## tetragonal Ti5Te4 (101) surface (I4/m, no. 87), thickness t = 3.4 Å
r2SCAN results
valence band maximum below the vacuum level: 4.39 eV